| formula | symmetry | case | method | remark | result |
|---|---|---|---|---|---|
| NH$_2$-terminated α-cristobalite SiO$_2$(101) (4.9 NH$_2$/nm²) | - | band of the Si-N stretch of NH2 bonded to Si (3 modes per cell) at the reacting site before the step N-H* + Hf(NEtMe)4 → N-Hf(NEtMe)3* + HNEtMe, in-plane cell area of 1.6 nm² | PBEsol | such values missed their lab check in r2SCAN+rVV10; one of several forms of this termination | intensity-weighted mean harmonic frequency 868 cm-1 |
| aniline adsorbed on hydroxylated monoclinic ZrO2(-111), with 2.3 terminal OH, 2.3 bridging OH and 2.3 H2O per nm² | - | associative (non-dissociative) adsorption at 0.75 nm⁻² | ωB97M-V//r2SCAN+rVV10 | not checked against measurements | E$_{slab}$+ads − E$_{slab}$ − E$_{ads}$,free -1.39 eV |
| amorphous In-Zn mixed oxide with a molar In-to-Zn ratio of 1:3 | - | Zn atom (neighbours O at 1.97, 2.00 and 2.06 Å; H at 1.63 Å; nearest metal Zn at 2.89 Å; 1.63 Å from the defect) at an O vacancy with one H 3.4 Å away (charge -1; as H on metal; the missing O was bonded to 4 Zn; the metals nearest to the vacant site are In at 1.8 Å, Zn at 1.9 Å, Zn at 1.9 Å, Zn at 2.7 Å and Zn at 3.1 Å) | r2SCAN ΔSCF | not checked against measurements; a learned potential made the glass; it may ionize in a larger cell; metals trap two of the electrons, and in HSE06 such forms are almost never as stable as charge +1; without the cell's charged background, about 0.2 eV higher per unit of positive charge | ΔBE(Zn 2p) relative to the Zn mean in the defect-free film 0.25 eV |
| amorphous Ga-Zn mixed oxide with a molar Ga-to-Zn ratio of 2:1 | - | Ga atom (bonded to 4 O; 3.49 Å from the defect) at interstitial H (charge -1; as a hydroxyl; nearest metals Ga at 2.3 Å, Zn at 2.5 Å, Ga at 2.7 Å, Zn at 2.8 Å and Ga at 2.9 Å) | r2SCAN | such values missed their lab check; a learned potential made the glass; metals trap two of the electrons | ⁷¹Ga C_Q -14.2 MHz; electric-field-gradient (EFG) asymmetry η 0.84 |
| Zn2SnO4 | P4122 | La on Sn's site | HSE06 | not checked against measurements | lower limit of the stable charge states -1 e |
| W monomer on Mo(110) with a quarter of the first-layer atoms replaced by Zn | - | - | r2SCAN+rVV10 | the added element's arrangement is assumed | shortest adatom–Mo bond length at the global-minimum site 2.38 Å; h$_{ad}$ at the global-minimum site (zero at the clean surface's outermost atom) 1.59 Å; Bader charge at the most stable site -0.18 e; adatom local spin magnetic moment, magnitude, by Hirshfeld analysis at the energetically most favourable site 0.00 μB |
| oxygen vacancy close to the interface between SiO$_2$ and the polar faces of 4H-SiC (model 3) | - | 0.8 Å into a-SiO$_2$ from interface 1, SiO$_2$/4H-SiC(0001) (Si face), 2 Si neighbors | TASK | one site in one model; one charge is only metastable; the same calculation in HSE06 missed its lab check | +2/0 trap level above the valence band edge of 4H-SiC -0.56 eV; +1/0 trap level above the valence band edge of 4H-SiC -1.35 eV |
| InGaZnO4 | P2/m | Si on Ga's site next to Zn on Ga's site, with its cations ordered, net spin 1 μB at charge +1 and 0 μB at charge 0 | DD-r2SCAN | the carrier changes its orbital on the way; such barriers missed their lab check, and real ones can be far lower | classical barrier to electron trapping by the defect in charge state +1, from configuration-coordinate curves 0.63 eV; Marcus-theory energy barrier to electron capture, initial charge +1 0.95 eV; Marcus barrier for hole capture in charge state 0 0.00 eV |
| acetylacetonate deligation of adsorbed Al(acac)(CH$_3$) to Al(CH$_3$)* + acac* on the Pt(111) surface | - | acac: acetylacetonate | optB88-vdW//rev-vdW-DF2 | the same calculation in rev-vdW-DF2 missed its lab check; DFT didn't follow the whole path | activation barrier relative to the adsorbed reactant 1.51 eV |
| SiH$_2$I$_2$* → SiHI$_2$* + H* over Si-terminated NiSi$_2$(111) in the presence of 5.2 CH$_2$CHCH$_2$ per nm² | - | in-plane cell area 1.15 nm² | rev-vdW-DF2 | the layer has a lower arrangement that the search missed; the surface itself rearranges; the search may have missed a lower arrangement of the layer; the barrier may be too low, as DFT didn't follow the whole path | Si–H distance in the transition state, breaking bond 2.07 Å; imaginary frequency of the transition state (magnitude, rigid slab) 440 cm-1; q$_{ads}$(TS), net Bader charge -0.50 e; change in forward activation energy on including zero-point energy -0.13 eV |
| cation-codoped polar orthorhombic ZrO$_2$ containing Ca (6.25% of cation sites) and Mo (6.25% of cation sites) | - | mechanically free, single Zr$_{28}$Ca$_2$Mo$_2$O$_{64}$ SQS, monodomain, long axis as 1, polarization as 3, sign of P taken from the fluorite reference | r2SCAN+rVV10 | not checked against measurements | stiffness coefficient C44 79 GPa; stiffness coefficient C55 76 GPa; stiffness coefficient C66 111 GPa |
| GaSb (F-43m) with Si on 3.12% of the Sb sites (5.5×10²⁰ cm⁻³) | - | periodic array of neutral dopants, at the undoped r2SCAN+rVV10 lattice, no spin-orbit coupling | TASK on r2SCAN geometries | the same calculation in HSE06 missed its lab check | calculated dopant-induced band-gap change ΔE$_g$ between host-derived band edges 0.012 eV |
| 4H-SiC | P63mc | B on Si's site next to a vacancy of Si, in its lowest form at each charge | HSE06 | the spin is unsure; the pair may not be bound; not checked against measurements | lowest of the three principal elastic dipole components, charge -3, Fermi level pinned to the VBM (positive = lattice dilation) -10.0 eV; intermediate principal double-force moment of the defect (elastic dipole, positive = expansive), charge -3, Fermi level at the top of the valence band -4.6 eV; maximum eigenvalue of the elastic dipole tensor P$_{ij}$ for q = -3 and E$_F$ = E$_{VBM}$ (positive = expansive) 6.7 eV |
| reactant complex of the gas-phase ligand exchange Ti(CH3CH(CH3)O)4 + Al(CH3)3 → Ti(CH3CH(CH3)O)3(CH3) + Al(CH3CH(CH3)O)(CH3)2 | - | spin multiplicity 1 | PBE0-D3(BJ)//ωB97X-D3(BJ) | not checked against measurements | enthalpy change from the free reactants at 298 K -106.8 kJ mol⁻¹ |
| gaseous Ru(dmpd) | - | name: (2,4-dimethylpentadienyl)ruthenium | G0W0@ωB97X-D3(BJ)//ωB97X-D3(BJ) | not checked against measurements | BE of occupied level 13 (levels counted from the highest, degeneracies grouped) 12.7 eV; BE of occupied level 14 (levels counted from the highest, degeneracies grouped) 13.4 eV; BE of occupied level 15 (levels counted from the highest, degeneracies grouped) 14.0 eV; BE of occupied level 16 (levels counted from the highest, degeneracies grouped) 14.5 eV; BE of occupied level 17 (levels counted from the highest, degeneracies grouped) 15.1 eV; BE of occupied level 18 (levels counted from the highest, degeneracies grouped) 15.8 eV |
| a shorted capacitor of polar (Pca21) Hf0.5Zr0.5O2 (001) between Ti-ended TiN(111) electrodes | - | 8 cation planes thick, ordered alloy, rock-salt TiN strained to fit the film, single domain, polarization counted from cubic fluorite, with Sn in place of all the outermost cations at its top interface, at the bottom electrode | PBEsol with a finer k-mesh on r2SCAN+rVV10 geometries | the same calculation in r2SCAN+rVV10 missed its lab check; an interface reacted; includes any change in the interface's bonding | electron barrier change ΔΦ$_n$ upon polarization switching (away from the electrode minus toward it) 0.31 eV |
| product complex (PC) of the gas-phase silylation reaction Ti(CH$_3$CH(CH$_3$)O)4 + Si$_2$H$_6$ → Ti(CH$_3$CH(CH$_3$)O)3(SiH$_3$) + SiH$_3$OCH(CH$_3$)$_2$ | - | spin multiplicity 1 | ωB97X-D3(BJ) | - | r(Si–O) for the bond made in the reaction 1.73 Å; Mayer bond order of the Si–O bond formed in the reaction 0.80 |
| the gas-phase protolysis Ta(OH)3Cl2 + H2O → Ta(OH)4Cl + HCl | - | - | transition-state theory with Eckart tunneling on PW6B95-D3(BJ)//ωB97X-D3(BJ) | the same calculation in ωB97M-V missed its lab check on rates | log10 rate constant (cm3 molecule-1 s-1, 100 °C, high-P limit) -15.1; log10 rate constant (cm3 molecule-1 s-1, 200 °C, high-P limit) -14.7; log10 rate constant (cm3 molecule-1 s-1, 300 °C, high-P limit) -14.5; log10 rate constant (cm3 molecule-1 s-1, 400 °C, high-P limit) -14.2 |
| hydroxylated anatase TiO$_2$(001) at a terminal OH coverage of 4.7 nm⁻² | - | reacted Ti(NMe2)4 (turned into C8H25N4Ti (with H from the slab, on O)), adsorbed at an areal density of 0.78/nm² | r2SCAN on r2SCAN+rVV10 geometries | the real surface's full reconstruction is left out; other products may be lower | E$_{vac}$(with adsorbate) − E$_{vac}$(without adsorbate) -1.45 eV |
| a-Na$_2$Si$_2$O$_5$ | - | reaction Na-O + NH3 → Na-NH2 + H-O of one molecule with one Na-O bond, attack at Na in 5-fold O coordination, breaking a typical 2.24 Å bond to O, which has 1 Si and 3 Na nearest neighbors and bond angles of 86°, 116° and 120° with that bond | rev-vdW-DF2 on r2SCAN+rVV10 geometries | not checked against measurements; a learned potential made the glass; other bonds change too; the search is unsure in glasses with a metal; includes a lasting rearrangement of the glass | E(pre-reaction complex) − E(empty glass) − E(free molecule) 0.34 eV |
| GeO$_2$ layer on the (001) surface of germanium | - | Ge atom (bonded to 4 O at 1.65 to 1.81 Å; 1.7 Å from the defect's centre; 4.2 Å into the amorphous GeO2 from the interface) at an O dangling bond (backed by one Ge) (charge -1; 5.1 Å into the amorphous GeO2 from the interface) in a stack | HSE06 | one small model of the interface | ground-state intrinsic atomic orbital (IAO) charge on the germanium atom 1.57 e |
| monoclinic hafnium oxide | - | Sc$_\text{Hf}$–Li$_\text{i}$ complex, net charge 0 e | r2SCAN | such values missed their lab check | ΔE$_B$(O 1s) w.r.t. perfect bulk (initial-state approx., 1 atom, 3.2 Å from defect center) -0.13 eV; ΔE$_B$(O 1s) w.r.t. perfect bulk (initial-state approx., 1 atom, 3.6 Å from defect center) 0.00 eV; ΔE$_B$(O 1s) w.r.t. perfect bulk (initial-state approx., 1 atom, 5.4 Å from defect center) 0.14 eV |
| amorphous mixed oxide of indium, gallium and zinc in the atomic proportions 1:3:6 | - | O atom (neighbours Ga at 1.90 Å (which has 3 O), Ga at 2.02 Å (5 O), Ga at 2.04 Å (4 O), Zn at 2.06 Å (4 O); 3.06 Å from the defect) at an O vacancy holding one H (charge 0; as H on metal; the missing O was bonded to 1 Ga and 3 Zn; nearest metals Zn at 1.8 Å, Zn at 2.0 Å, Ga at 2.2 Å, Zn at 2.5 Å and Zn at 3.2 Å) | LAK on r2SCAN geometries | a learned potential made the glass; this form is never the stable one in HSE06 | s contribution to the local spin moment in the PAW sphere 0.008 electrons; p-projected spin density integrated over the atomic PAW sphere 0.050 electrons |
| Si(100)-(2×1), with one NH2 and one H on each dimer, and every NH2 on the same side of the row | - | I atom (bonded to Si) of intact adsorbed SiH2I2, coverage 0.85 per nm² | HSE06 ΔSCF on r2SCAN+rVV10 geometries | its lab check passed, but had no case like this; at best metastable, as a reacted form is lower | I 3d5/2 core-level binding energy (CLBE, from the surface's pre-adsorption vacuum level, aligned to one measured peak) 624.23 eV |
| amorphous mixed oxide of indium, gallium and zinc in the atomic proportions 3:1:1 | - | O atom (bonded to 2 Ga and 1 Zn; 2.88 Å from the defect) at an O vacancy holding one H (charge -1; as H on metal; the missing O was bonded to 2 In and 2 Zn; nearest metals Zn at 1.7 Å, Zn at 1.9 Å, In at 2.4 Å, Zn at 2.5 Å and Ga at 3.2 Å) | r2SCAN | not checked against measurements; a learned potential made the glass; it may ionize in a larger cell; metals trap two of the electrons, and in HSE06 such forms are almost never as stable as charge +1; includes a lasting rearrangement of the glass; without the cell's charged background, about 0.2 eV higher per unit of positive charge; with the core hole its sign may differ | initial-state O 1s core-level shift (CLS) from the mean O binding energy in the defect-free film 0.14 eV; initial-state O 1s core-level binding energy shift relative to the same atom in the defect-free structure -0.02 eV |
| zinc blende aluminum arsenide | - | vacancy-mediated titanium diffusion on the aluminum sublattice, path: the lowest for long-range travel, charge -2 | r2SCAN | not checked against measurements | barrier height for migration 1.69 eV; migration volume (positive if pressure raises the barrier) -3.4 Å3; rate of change of the diffusion barrier with equibiaxial tensile strain in the (001) plane, lowest value over orientations -19 meV/%; biaxial strain sensitivity of the activation energy for migration, (001) plane, tension positive, signed maximum over orientations 88 meV/%; lowest (signed) strain coefficient of the migration energy among orientations, under uniaxial tension along [110] -26 meV/%; highest change in migration barrier per unit tensile strain over all orientations, uniaxial stress along [110] 65 meV/% |
| gaseous SnClI2 | - | name: chlorodiiodotin | binary-encounter-Bethe (BEB) theory on G0W0 levels//ωB97X-D3(BJ) | not checked against measurements | 70 eV total electron ionisation (EI) cross-section 18.2 Å²; 100 eV total electron ionisation (EI) cross-section 16.6 Å²; 200 eV total electron ionisation (EI) cross-section 12.0 Å²; 500 eV total electron ionisation (EI) cross-section 6.56 Å²; 1000 eV total electron ionisation (EI) cross-section 3.85 Å² |
| alpha-SnO | P4/nmm | Na on Sn's site next to interstitial H, charge 0, C1 symmetry, atom: the defect's H, with 1 O and 1 Na as neighbours | r2SCAN | - | O–H–Na bond angle 74 ° |
| amorphous Ga-Zn mixed oxide with a molar Ga-to-Zn ratio of 5:1 | - | O atom (neighbours Ga at 1.83 Å (which has 4 O), Ga at 1.91 Å (4 O), Zn at 2.00 Å (5 O); 2.59 Å from the defect) at an O vacancy (charge 0; the missing O was bonded to 3 Ga; nearest metals Ga at 1.5 Å, Ga at 1.8 Å, Ga at 2.4 Å, Zn at 3.2 Å and Ga at 3.5 Å), broadening = 1 eV, energy calibrated to expt. ZnO peak | r2SCAN with a full core hole | such values missed their lab check; a learned potential made the glass | photon energy at which the O K-edge absorption cross section first reaches 0.25 Mb 532.02 eV; normalized first moment of the O K-edge XAS spectrum over 528–548 eV 538.59 eV; O K-edge XAS peak position (1st of 5 peaks) 535.3 eV; O K-edge XAS peak position (peak 2 of 5) 538.2 eV; O K-edge photoabsorption peak location (no. 3 of 5) 540.6 eV; O K-edge NEXAFS peak position (4th of 5) 542.7 eV |
| wurtzite aluminum nitride | P6$_3$mc | Ir$_\text{Al}$ center, overall spin moment 2 μB when the defect charge is 0, 3 μB when it is -1 | DD-r2SCAN | such values missed their lab check | E$_{em}$^vert (e⁻ capture, initial q = 0) 2.07 eV; Franck-Condon photoionization energy for electron release from charge -1 4.03 eV; vertical emission energy for radiative capture of a hole by the defect in charge state -1 2.62 eV; E$_{opt}$ (vertical), hole photoionization to the valence band from charge 0 4.58 eV |
| reaction Ni(EtCp)2(g) + SiH3Cl(g) → NiSi(s) + 2 cyclo[C(CHCH3)CHCHCHCH](g) + 2 H2(g) + HCl(g) | - | - | ωB97M(2) with measured sublimation enthalpies and rev-vdW-DF2's formation energy of the solid | the same calculation in ωB97M-V missed its lab check | ΔH(298 K) of reaction 2.03 eV |
| Si4O5N2 on Si(001) | - | Si atom (bonded to 1 H at 1.49 Å and 3 Si at 2.29 to 2.34 Å; bonded to the added H; 0.9 Å into the Si from the interface) at interstitial H (charge -1; 1.0 Å into the Si from the interface) in a stack | r2SCAN ΔSCF on HSE06 geometries | atoms' shifts narrowly missed their lab check; one small model of the interface; a bond of the stack has broken; the frozen core made Si's shifts 12% too large in test molecules | Si 2p binding energy shift with respect to the average in the interior of defect-free silicon -0.61 eV |